rev-vdW-DF2 gives CH₂C(O)CHC(CH₂)O* → CH₂C(O)CHC(CH)O* + H* on Ru(0001) already carrying 3.9 × 10¹⁴ O adatoms/cm² (supercell area of 1.02 nm²) (remark: this method missed its lab check on clean surfaces' barriers; the layer rearranges into a higher form than its reference, and a lower one may exist) an activation barrier from the adsorbed reactant of 1.33 eV, a reverse activation barrier from the separately adsorbed products of 0.28 eV and an energy of the transition state less that on the clean surface, both relative to the gas of 0.80 eV.
RPBE//rev-vdW-DF2 predicts that the reaction MoCp(NO)* → Mo(NO)* + (Cp)* on Mo(321) (remark: DFT didn't follow the whole path) has an activation barrier from the adsorbed reactant of 0.26 eV.
rev-vdW-DF2 predicts that the loss of one O atom from adsorbed CCHCHCO to the Rh(111) surface, leaving CCHCHC* and O* (remark: this method missed its lab check) has an activation barrier from the adsorbed reactant of 1.73 eV.
RPBE//rev-vdW-DF2 predicts that SiClF₂(ads) → SiClF(ads) + F(ads) on C54-TiSi₂(131) (Si/Ti termination, a < b < c) has an activation barrier from the adsorbed reactant of 0.40 eV.
rev-vdW-DF2 predicts that the loss of one H atom from adsorbed BHCl₂ to the Ir(111) surface, leaving BCl₂* and H* (remark: this method missed its lab check; the saddle is mainly another motion than the bond's breaking) has an activation barrier from the adsorbed reactant of 0.20 eV and an energy of the transition state relative to the gas-phase reactant of -1.11 eV.